Computed values

crystal	symmetry	system	method	remark	result
wurtzite GaN	P63mc	Zn on Ga's site next to a vacancy of Ga, net spin 1 μB at charge +1 and 0 μB at charge 0	hybrid DFT (HSE06)	the same atoms are lower as another defect	E(0/+) - E_VBM 1.10 eV; E_CBM - E(0/+) 2.11 eV
reactant-complex minimum on the gas-phase potential energy surface for the oxidative addition RhCl3 + N2H4 → Rh(NH2)2Cl3	-	spin-zero state	r2SCAN-D4//ωB97X-D3(BJ)	not checked against measurements; a ground state's spin is unsure	298 K enthalpy referenced to the isolated reactants -189.4 kJ mol⁻¹
alpha-quartz GeO2	-	substitutional F impurity at the O site paired with a substitutional F impurity at the O site (F_O–F_O), ground-state configuration in each charge state	hybrid DFT (HSE06)	the pair may not be bound; not checked against measurements	slope of defect formation energy vs. (001) biaxial tensile strain, charge state +2, Fermi level at VBM 27 meV/%; rate of change of the formation energy with uniaxial-stress tensile strain along [100], q = +2, Fermi energy at the valence band edge, lowest value over orientations -11 meV/%; upper limit over orientations of the formation energy vs. tensile strain slope, uniaxial stress along [100], charge +2, Fermi energy at the valence band edge 23 meV/%
hydroxylated cubic bixbyite In2O3(111) at a bridging OH coverage of 3.4 per nm²	-	band of the O-H stretch of weakly hydrogen-bonded OH bonded to three In (one mode per cell) at the reacting site after the step O-H* + HfCl4 → O-HfCl3* + HCl, in-plane cell area of 1.8 nm²	rev-vdW-DF2	not checked against measurements; noisy force constants; the product may have lower forms	IIR per cell (E ⊥ surface) 89 km/mol
β-Si3N4(10-10) surface with 4.5 NH2 and 4.5 NH groups per nm²	-	C atom (bonded to 3 H and Al; C-Al 2.01 Å; one of 2 alike) of intact adsorbed AlMe3, adsorption density 0.76 nm⁻²	r2SCAN+rVV10	-	length of the C–H bond 1.10 Å; Δz above the uppermost heavy atom of the adsorbate-free surface 1.0 Å
reaction HfCpCl3(g) + SiH3N(CH3)2(g) → HfSi(s) + CpH(g) + CH3NCH2(g) + 3 HCl(g)	-	-	r2SCAN+rVV10//rev-vdW-DF2	this method missed its lab check, putting depositions too far uphill	reaction energy from total electronic energies 5.65 eV; Gibbs reaction energy at 200 °C, all gases at 1 bar each 3.61 eV; Gibbs reaction energy at 300 °C, all gases at 1 bar each 3.22 eV; Gibbs reaction energy at 400 °C, all gases at 1 bar each 2.83 eV
α-cristobalite SiO2(101) with 4.9 single silanols per nm²	-	loss peak (mostly the O-H stretch of hydrogen-bonded OH bonded to Si) in the infrared difference spectrum (after less before, reacting groups only, field normal to the surface, 20 cm-1 line width) of the step O-HfCl3* + NH3 → O-HfCl2(NH2)* + HCl (earlier: HfCl4 binds at O-H and loses Cl as HCl), 1.6 nm² cell	r2SCAN+rVV10	not checked against measurements; the product may have lower forms	loss of infrared intensity per cell, expressed as that of a single line of equal height 110 km/mol
amorphous indium gallium zinc oxide with an atomic ratio of In:Ga:Zn = 1:1:4	-	Zn atom (bonded to 4 O at 1.90 to 2.13 Å), defect-free, melt-quenched sample 5	DFT (r2SCAN)	such values missed their lab check; a learned potential made the glass	QCC C_Q for Zn-67 46.3 MHz; asymmetry parameter of the nuclear quadrupole interaction 0.23
bare Rh(111)	-	reaction OMe* → H2C=O* + H* (ligand's decomposition on a metal; following MeOH → OMe* + H), 0.99 nm² cell	r2SCAN+rVV10	r2SCAN+rVV10's magnetism here may be an artefact	Bader charge of the reacting C atom at the transition state 0.50 e; Bader charge of the reacting O atom at the transition state -1.01 e; Bader charge of the reacting H atom at the transition state 0.01 e
N2O(ads) → NO(ads) + N(ads) on MeCp-covered Ir(111) (1.9 MeCp/nm²)	-	in-plane cell area 1.61 nm²	RPBE//rev-vdW-DF2	the barrier may be too high, as the path starts above the reactants' lowest state; the clean surface's cell may differ in width	change in transition-state energy from the clean surface, with both energies relative to the gas -0.02 eV
Li+V co-substituted AlN in the zinc blende structure (cation site fractions: Li 8.33%, V 8.33%)	-	fully relaxed, single Al40Li4V4N48 SQS	HSE06 on r2SCAN+rVV10 geometries	this method missed its lab check; an electronic state is unsure; a structure has almost no gap, so the k-mesh may be too coarse	calculated band gap (counting any defect levels) 0.85 eV
hydroxylated monoclinic ZrO2(-111), with 4.5 bridging OH per nm²	-	surface O atom (bonded to H and 2 Zr; donating an H bond to O; 0.3 Å below the adsorbate-free surface's top heavy atom) beside intact adsorbed SiMe3(OEt), coverage 0.75 per nm²	r2SCAN on r2SCAN+rVV10 geometries	a bond of the surface opens	Bader charge on O in the ground state -1.32 e; net Bader charge of the core-ionized oxygen atom, core-hole charge included -0.84 e
otherwise bare InP(110)	-	reaction AsH2C(CH3)3(g) + CH3* → AsHC(CH3)3* + CH4(g) (exchange with a surface group; the molecule's H atom bonds to the surface group's C atom, and the rest of the molecule stays on the surface) at a surface In atom, P-H at a neighbouring site, 1.47 nm² periodic surface cell	transition-state theory on rev-vdW-DF2//r2SCAN+rVV10	not checked against measurements	log₁₀ of the first-order rate constant for reaction from the adsorbed state, in s⁻¹, at 400 °C 5.0; log₁₀ of the first-order rate constant for reaction from the adsorbed state, in s⁻¹, at 550 °C 6.3; log₁₀ of the first-order rate constant for reaction from the adsorbed state, in s⁻¹, at 700 °C 7.2
amorphous indium gallium zinc oxide with an atomic ratio of In:Ga:Zn = 3:1:1	-	O atom (bonded to 4 In; 3.76 Å from the defect) at interstitial H (charge +1; as a hydroxyl; nearest metals Ga at 2.4 Å, In at 2.6 Å, Ga at 2.6 Å, In at 2.9 Å and In at 2.9 Å)	DFT (r2SCAN)	not checked against measurements; a learned potential made the glass; without the cell's charged background, about 0.2 eV higher per unit of positive charge; with the core hole its sign may differ	O 1s binding energy shift without final-state effects, relative to the O average in the defect-free film 0.19 eV; O 1s binding energy shift in the initial-state approximation, relative to the same atom without the defect 0.07 eV
TiSi2	Fddd, orthorhombic	randomly distributed substitutional Ru on Ti sites, 19% of Ti sites, equivalent to 6.2 per 100 total lattice sites	r2SCAN on PBEsol geometries	-	g(EF), electronic density of states per atom at the Fermi level 0.33 states/(eV atom)
ferroelectric orthorhombic HfO2	-	substitutional Sr impurity at the Hf site paired with a substitutional Y impurity at the Hf site (Sr_Hf–Y_Hf), charge 0, spin 1/2, about C1 symmetry, nucleus: Hf with 7 O at 2.02 to 2.25 Å, 4.39 Å from the atom with the most spin	r2SCAN on HSE06 geometries	a lower, rearranged state exists; the electron may be partly the host's own	net unpaired spin inside the atomic Voronoi polyhedron 0.001 electrons
bare Ta(110)	-	reaction SiH3(NiPr2) → SiH3* + NiPr2* (dissociative adsorption), 1.23 nm² cell	r2SCAN+rVV10	-	Bader charge of the reacting Ta atom at the transition state 0.53 e; Bader charge of the reacting Si atom at the transition state 1.25 e; Bader charge of the reacting N atom at the transition state -1.20 e
diamond cubic Si	Fd-3m	interstitial C next to interstitial F, net spin 1 μB at charge 0 and 0 μB at charge -1	HISS	such values missed their lab check	emission linewidth at 0 K for electron capture by the 0 charge state 0.17 eV; free-to-bound emission linewidth at 0 K (hole capture in charge state -1) 0.17 eV
amorphous In-Ga oxide (In:Ga = 3:1)	-	O atom (bonded to 2 In and 1 Ga; to 3 In and 1 Ga without the defect; 2.64 Å from the defect) at interstitial H (charge +1; as a hydroxyl; nearest metals In at 2.6 Å, In at 2.6 Å, In at 2.6 Å, In at 2.8 Å and In at 3.2 Å)	HSE06 on r2SCAN geometries	such values missed their lab check; a learned potential made the glass; includes a lasting rearrangement of the glass	¹⁷O quadrupolar coupling constant C_Q -3.92 MHz
O-vacancy defect with H and F added, near the a-HfO2/a-SiO2 heterointerface	-	at a depth of 1.2 Å in amorphous HfO2 from interface 1	HISS	one site in one model; a nearby site is lower; a lower state of another sort isn't counted; a lower structure may be missing; not checked against measurements	binding energy (positive if bound) relative to free H and F atoms, charge +2 before and after 8.20 eV; passivation energy relative to free H and F atoms (positive for binding), EF at the valence-band top of a-HfO2 8.20 eV; Eb relative to isolated H and F atoms, one each (Eb > 0 if bound), EF at midgap of a-HfO2 8.20 eV
adsorbed Cl monomer on ML 1T-SnS2	-	-	r2SCAN+rVV10	-	nearest S neighbor distance in the transition-state geometry of the most favorable hop 2.79 Å; Δz from the clean surface's topmost atom, at the saddle point of the hop with the lowest activation energy 2.03 Å; QTAIM (Bader) charge at the saddle point of the lowest-barrier hop -0.25 e; adatom spin moment magnitude (Hirshfeld) at the lowest-barrier hopping saddle point 0.60 μ_B
4H-SiC	-	C-on-Si antisite paired with a substitutional Mg impurity at the Si site (C_Si–Mg_Si), 4H polytype, charge +1, spin 3/2, on the hexagonal site of Si and the quasi-cubic site of Si, about Cs symmetry, nucleus: Si with 4 C at 1.85 to 1.88 Å, 1.85 Å from the atom with the most spin, mean of 2 alike	hybrid DFT (HSE06)	the isotropic part lacks core polarization	²⁹Si principal hyperfine coupling constant (smallest in magnitude) 15.9 MHz; ²⁹Si principal hyperfine coupling constant (intermediate in magnitude) 17.5 MHz; silicon-29 hyperfine interaction along the principal axis of strongest coupling 18.4 MHz
Zn3 cluster adsorbed on the bare (100) surface of distorted cubic TaN	-	adsorption only, no surface reaction	DFT (PBEsol)	the same calculation in r2SCAN+rVV10 missed its lab check; a soft, vacancy-free slab, unlike the real crystal	energy of the heaped or upright form relative to the flat-lying form 0.63 eV
2H-MoS2	P63/mmc, hexagonal	substitutional C impurity at the S site paired with a substitutional Se impurity at the S site (C_S–Se_S), 2H polytype, at the measured lattice, charge 0, C3v symmetry, local vibrational mode: the 3rd highest of 3, mostly of atoms other than the defect's C, 2-fold degenerate, in a phonon gap	DFT (r2SCAN)	its lab check passed, but had no case like this	Δω_harm (¹²C→¹³C at defect C) -0.2 cm-1